r2SCAN+rVV10 predicts that oxygen-site sulfur (SO) in RuO3 (P6322, No. 182) (1 in 18) (remark: doubtful: it includes the strain energy of another functional's geometry) has a substitution energy E_sub of 0.64 eV.
GFN1-xTB (tight binding) predicts that SnSi2Ge3 (C2221, No. 20) has a cell volume per atom of 24.4 Å³ per atom.
rVV10 gives Si substituting for Ge in α-GeSe (Pnma) (1 in 16) a substitution energy E_sub of 0.56 eV.
HSE06 predicts that a neutral vacancy on the platinum sublattice (VPt) in C15 YbPt2 (24-atom cell) (remark: doubtful) has a DOS near EF (about ±0.4 eV) of 0.508 states/eV per atom.
PBEsol predicts that a neutral antimony antisite on the indium site (SbIn) in Au2AgInSb (P3m1, No. 156) (30-atom cell) has a DOS near EF (about ±0.4 eV) of 0.389 states/eV per atom.
r2SCAN+SOC gives the (001) face of VW5Mo6 (Immm, No. 71) (6.6 Å film) a calculated band gap Eg of 0.00 eV.
r²SCAN predicts that the (100) face of ScRu2P2 (I4/mmm, No. 139) (7.9 Å film) has a work function φ of 4.47 eV.
PBEsol gives a neutral vacancy on the yttrium sublattice (VY) in Sr3Mg4Y (P4/mmm, No. 123) (32-atom cell, from the pure elements) a defect formation energy of 1.29 eV.
r²SCAN gives the (110) surface of HgF2 (Fm-3m) (15.7 Å film) a surface energy of 0.52 J/m^2.
r²SCAN predicts that aluminum-site cadmium (CdAl) (site 3 of 3) in Ca2Ag4Al5 (Fmmm, No. 69) (1 in 15) has a DOS near EF (about ±0.4 eV) of 0.302 states/eV per atom.
HISS predicts that the (11-20) face of Ca2SF2 (P-3m1, No. 164) (9.7 Å film) has a calculated band gap Eg of 4.30 eV.
PBEsol predicts that the (110) surface of Sr2Sn2Bi (Cmmm) (4.4 Å film) has a calculated band gap Eg of 0.00 eV.
mBEEF gives selenium-site antimony (SbSe) (site 6 of 6) in TiMo2Se6 (P3m1, No. 156) (1 in 24) (remark: doubtful: it includes the strain energy of another functional's geometry) a substitution energy E_sub of 1.96 eV.
HSE06 predicts that the (100) face of BeZn4S5 (I-4m2, No. 119) (5.6 Å film) has a calculated band gap Eg of 3.04 eV.
r²SCAN gives the (100) surface of VPt2Pd6 (Fmmm) (7.7 Å film) a work function φ of 4.93 eV.
r²SCAN predicts that zirconium-site molybdenum (MoZr) (site 3 of 3) in HfZr5N5 (P-1, No. 2) (1 in 15) has a substitution energy E_sub of 2.63 eV.